formula	system	theory	remark	result
gaseous BHFCl	name: chlorofluoroborane	G0W0@ωB97X-D3(BJ)//ωB97X-D3(BJ)	-	binding energy of occupied level 1 (counted from the highest, with levels of like energy grouped) 12.5 eV; binding energy of occupied level 2 (counted from the highest, with levels of like energy grouped) 13.0 eV; binding energy of occupied level 3 (counted from the highest, with levels of like energy grouped) 13.8 eV; binding energy of occupied level 4 (counted from the highest, with levels of like energy grouped) 16.8 eV; binding energy of occupied level 5 (counted from the highest, with levels of like energy grouped) 17.1 eV; binding energy of occupied level 6 (counted from the highest, with levels of like energy grouped) 17.7 eV
gaseous Se(SiMe3)	name: (trimethylsilyl)selenium	G0W0@ωB97X-D3(BJ)//ωB97X-D3(BJ)	not checked against measurements	binding energy of occupied level 1 (counted from the highest, with levels of like energy grouped) 8.7 eV; binding energy of occupied level 2 (counted from the highest, with levels of like energy grouped) 9.1 eV; binding energy of occupied level 3 (counted from the highest, with levels of like energy grouped) 10.1 eV; binding energy of occupied level 4 (counted from the highest, with levels of like energy grouped) 10.4 eV; binding energy of occupied level 5 (counted from the highest, with levels of like energy grouped) 10.7 eV; binding energy of occupied level 6 (counted from the highest, with levels of like energy grouped) 11.4 eV
gaseous SiCl2(NH2)2	name: diaminodichlorosilane	G0W0@ωB97X-D3(BJ)//ωB97X-D3(BJ)	-	binding energy of occupied level 1 (counted from the highest, with levels of like energy grouped) 10.7 eV; binding energy of occupied level 2 (counted from the highest, with levels of like energy grouped) 11.6 eV; binding energy of occupied level 3 (counted from the highest, with levels of like energy grouped) 12.0 eV; binding energy of occupied level 4 (counted from the highest, with levels of like energy grouped) 12.3 eV; binding energy of occupied level 5 (counted from the highest, with levels of like energy grouped) 12.4 eV; binding energy of occupied level 6 (counted from the highest, with levels of like energy grouped) 14.0 eV
gaseous CoCp(py)	name: (cyclopentadienyl)(pyridine)cobalt	G0W0@ωB97X-D3(BJ)//ωB97X-D3(BJ)	not checked against measurements	binding energy of occupied level 1 (counted from the highest, with levels of like energy grouped) 5.3 eV; binding energy of occupied level 2 (counted from the highest, with levels of like energy grouped) 5.6 eV; binding energy of occupied level 3 (counted from the highest, with levels of like energy grouped) 6.3 eV; binding energy of occupied level 4 (counted from the highest, with levels of like energy grouped) 6.3 eV; binding energy of occupied level 5 (counted from the highest, with levels of like energy grouped) 7.1 eV; binding energy of occupied level 6 (counted from the highest, with levels of like energy grouped) 7.4 eV
gaseous CoF(CO)2	name: dicarbonylfluorocobalt	G0W0@ωB97X-D3(BJ)//ωB97X-D3(BJ)	not checked against measurements	binding energy of occupied level 1 (counted from the highest, with levels of like energy grouped) 8.9 eV; binding energy of occupied level 2 (counted from the highest, with levels of like energy grouped) 9.1 eV; binding energy of occupied level 3 (counted from the highest, with levels of like energy grouped) 9.4 eV; binding energy of occupied level 4 (counted from the highest, with levels of like energy grouped) 9.7 eV; binding energy of occupied level 5 (counted from the highest, with levels of like energy grouped) 10.2 eV; binding energy of occupied level 6 (counted from the highest, with levels of like energy grouped) 10.5 eV
gaseous ReOF2	name: difluorooxorhenium	G0W0@ωB97X-D3(BJ)//ωB97X-D3(BJ)	not checked against measurements	binding energy of occupied level 1 (counted from the highest, with levels of like energy grouped) 9.3 eV; binding energy of occupied level 2 (counted from the highest, with levels of like energy grouped) 9.8 eV; binding energy of occupied level 3 (counted from the highest, with levels of like energy grouped) 9.9 eV; binding energy of occupied level 4 (counted from the highest, with levels of like energy grouped) 14.3 eV; binding energy of occupied level 5 (counted from the highest, with levels of like energy grouped) 14.8 eV; binding energy of occupied level 6 (counted from the highest, with levels of like energy grouped) 14.9 eV
gaseous 1,3,5-C6H3F3	name: 1,3,5-trifluorobenzene	G0W0@ωB97X-D3(BJ)//ωB97X-D3(BJ)	-	binding energy of occupied level 1 (counted from the highest, with levels of like energy grouped) 9.8 eV; binding energy of occupied level 2 (counted from the highest, with levels of like energy grouped) 12.9 eV; binding energy of occupied level 3 (counted from the highest, with levels of like energy grouped) 13.9 eV; binding energy of occupied level 4 (counted from the highest, with levels of like energy grouped) 14.2 eV; binding energy of occupied level 5 (counted from the highest, with levels of like energy grouped) 15.9 eV; binding energy of occupied level 6 (counted from the highest, with levels of like energy grouped) 16.7 eV
gaseous SnClBr	name: bromochlorotin	G0W0@ωB97X-D3(BJ)//ωB97X-D3(BJ)	-	binding energy of occupied level 1 (counted from the highest, with levels of like energy grouped) 9.9 eV
gaseous PbH	name: lead monohydride	G0W0@ωB97X-D3(BJ)//ωB97X-D3(BJ)	not checked against measurements	binding energy of occupied level 1 (counted from the highest, with levels of like energy grouped) 6.9 eV; binding energy of occupied level 2 (counted from the highest, with levels of like energy grouped) 9.4 eV; binding energy of occupied level 3 (counted from the highest, with levels of like energy grouped) 9.7 eV; binding energy of occupied level 4 (counted from the highest, with levels of like energy grouped) 15.5 eV; binding energy of occupied level 5 (counted from the highest, with levels of like energy grouped) 16.4 eV
gaseous PtH	name: platinum monohydride	G0W0@ωB97X-D3(BJ)//ωB97X-D3(BJ)	not checked against measurements	binding energy of occupied level 1 (counted from the highest, with levels of like energy grouped) 8.8 eV; binding energy of occupied level 2 (counted from the highest, with levels of like energy grouped) 9.0 eV; binding energy of occupied level 3 (counted from the highest, with levels of like energy grouped) 9.6 eV; binding energy of occupied level 4 (counted from the highest, with levels of like energy grouped) 10.0 eV; binding energy of occupied level 5 (counted from the highest, with levels of like energy grouped) 13.0 eV; binding energy of occupied level 6 (counted from the highest, with levels of like energy grouped) 13.3 eV
gaseous MoH4	name: molybdenum tetrahydride	G0W0@ωB97X-D3(BJ)//ωB97X-D3(BJ)	not checked against measurements	binding energy of occupied level 1 (counted from the highest, with levels of like energy grouped) 9.5 eV; binding energy of occupied level 2 (counted from the highest, with levels of like energy grouped) 11.6 eV; binding energy of occupied level 3 (counted from the highest, with levels of like energy grouped) 11.9 eV; binding energy of occupied level 4 (counted from the highest, with levels of like energy grouped) 12.2 eV
gaseous Hf(tBu)Cl3	name: (tert-butyl)trichlorohafnium	G0W0@ωB97X-D3(BJ)//ωB97X-D3(BJ)	not checked against measurements	binding energy of occupied level 1 (counted from the highest, with levels of like energy grouped) 9.2 eV; binding energy of occupied level 2 (counted from the highest, with levels of like energy grouped) 12.0 eV; binding energy of occupied level 3 (counted from the highest, with levels of like energy grouped) 12.2 eV; binding energy of occupied level 4 (counted from the highest, with levels of like energy grouped) 12.5 eV; binding energy of occupied level 5 (counted from the highest, with levels of like energy grouped) 13.1 eV; binding energy of occupied level 6 (counted from the highest, with levels of like energy grouped) 13.5 eV